Simulation summary

tantalum tungsten molybdenum nitride (TaW$_{2}$MoN$_{4}$) [#38] / r²SCAN / atomic volume: 10.4 Å³/atom
Ge3SiO8 [C2/m], -2.4% uniaxial strain along [001] / GGA-PBEsol / atomic volume: 9.0 Å³/atom
TiTaN2 [P-6m2] / MACE-MPA-0 (machine-learned potential) / atomic volume: 10.0 Å³/atom
strontium magnesium tungsten selenide (Sr$_{2}$MgWSe$_{6}$) [#87] / vdW-DF-C09 / atomic volume: 25.0 Å³/atom
In3Ga2AlSb6 [C2] / PET-OMat-S (machine-learned potential) / atomic volume: 33.2 Å³/atom
GeN$_{4}$Si$_{2}$ [#11], -3% biaxial strain parallel to (001) / GGA-PBEsol / atomic volume: 10.8 Å³/atom
Sc4SSeTe4 [C2/m] / PBE+D3(BJ) / atomic volume: 25.1 Å³/atom
ordered AgIn$_{0.5}$Ga$_{0.5}$Se$_{2}$ [#82], +1.2% biaxial strain parallel to (110) / GGA-PBEsol / atomic volume: 26.1 Å³/atom
Cd2STe [P3m1], -0.5% uniaxial strain along [11-20] / GGA-PBEsol / atomic volume: 29.3 Å³/atom
GeSiO4 [Pc], +3% biaxial strain in the (001) plane / LDA / atomic volume: 15.3 Å³/atom
copper magnesium cadmium phosphide (Cu$_{3}$Mg$_{2}$CdP$_{4}$) [#111] / RPBE / atomic volume: 19.5 Å³/atom
GePbS$_{2}$ [#26] / rev-vdW-DF2 / atomic volume: 23.3 Å³/atom